Calculated properties

Task: estimate the r2SCAN+rVV10 result for the etch step (*Si)GeCl3 + Cl2(g) → *SiCl + GeCl4(g) (Cl2 breaking the last Ge-Si back bond) on Si(111), with one H on each top Si atom (1.15 nm² cell) (remark: not checked against measurements).
Answer: pre-reaction adsorption energy, negative for a bound state -0.27 eV and E_rxn, isolated reactants to isolated products -2.64 eV

Q: What does ωB97M-V//r2SCAN+rVV10 with a CCSD(T) cluster correction give for the reaction O-SiMe3* + AlCl3 → O-AlCl2* + SiMe3Cl (inhibitor's displacement; following O-H* + SiMe3(NMe2) → O-SiMe3* + HNMe2; the grafted Si is bonded to one O of the surface) on α-cristobalite SiO2(101) with single silanols (one OH per surface Si) at 4.9 per nm² (1.63 nm² surface cell) (remark: not checked against measurements)?
A: The adsorption energy prior to reaction, negative for binding is -1.63 eV.

Task: estimate the rev-vdW-DF2//r2SCAN+rVV10 result for the reaction C2H2(g) → C2H2* (addition to dangling bonds; one C atom bonds to each site) at the two atoms of one dimer (bare Ge and bare Ge) on clean Si(001)-2×1 (2.36 nm² cell) (remark: not checked against measurements).
Answer: adsorption energy prior to reaction, negative for binding -0.52 eV and energy of the product relative to the separated reactants -1.68 eV